Computed values

Crystal, Space group, System, Method, Remark, Result
BaAgSb, P63/mmc, -, r²SCAN+rVV10, -, density-of-states mass of the electrons 0.976 mₑ; electron mass in the lightest direction 0.22 mₑ; electron mass in the heaviest direction 0.989 mₑ; electrons' distance to the next band at their edge 0.22 eV; density-of-states mass of the holes 0.306 mₑ; hole mass in the lightest direction 0.118 mₑ
Zn2MoO4F2, C2, -, r²SCAN+rVV10, without LO-TO splitting, highest zone-center phonon frequency 876 cm⁻¹
In(SH)S, Pmn21, -, r2SCAN meta-GGA, -, formation energy -0.53 eV per atom
Zn2TiSiN4, I-4, "temperature: 300, mass of: Si, mass: 72.6", "Boltzmann equation in PET-MAD, on a structure that the potential relaxed and DFT didn't, with Si's mass set to 72.6", -, "share of the lattice thermal conductivity that is tunnelling between modes at 300 K by the Boltzmann equation in a learned potential, with one element's mass changed 0.0 %; share of the heat-carrying phonons' scattering that is by four-phonon collisions at 300 K by the Boltzmann equation in a learned potential, with one element's mass changed 4 %; free path beyond which half of the heat is carried at 300 K by the Boltzmann equation in a learned potential, with one element's mass changed 184.6 nm"
LiZn2, Cmcm, -, "r²SCAN, for the best-conducting or the mean polarisation", -, energy of the lowest plasmon for the best-conducting or the mean polarisation 11.81 eV
Ag2GeF6, P-31m, -, the Bethe-Salpeter equation (on r²SCAN's bands), -, binding energy of the lowest singlet exciton by the Bethe-Salpeter equation 1.381 eV; height of the first bright exciton above the lowest singlet 1135 meV; height of the lowest singlet exciton above the lowest triplet 359.7 meV
Rb4OF2, Cmmm, -, r2SCAN meta-GGA, -, formation energy -2.05 eV per atom
Li2PdAu2, R-3m, -, "phonons alone in r²SCAN, at 300 K", -, mean free path of electrons at 300 K 29.0 nm
BiGaCl4, Cm, -, optB86b-vdW, -, density 4.05 g/cm³; energy above competing phases 47 meV/atom
Zr4Sb3, I-43d, -, r2SCAN meta-GGA, -, density 7.52 g/cm³; energy above competing phases 41 meV/atom; cohesive energy 5.13 eV/atom; states at Fermi level 0.72 per eV per atom
InGaN2, Pna21, -, DFT-LDA, -, largest longitudinal piezoelectric stress coefficient 1.09 C/m²; largest longitudinal piezoelectric strain coefficient 5.2 pC/N; largest longitudinal piezoelectric voltage coefficient 42.8 mV m/N; largest piezoelectric shear coefficient 7.5 pC/N; hydrostatic piezoelectric coefficient 0.2 pC/N; largest coupling of a longitudinal thickness vibration 3.2 %
LuMg2Zn4, I4/mmm, -, r2SCAN meta-GGA, -, net magnetic moment 0.00 μB per atom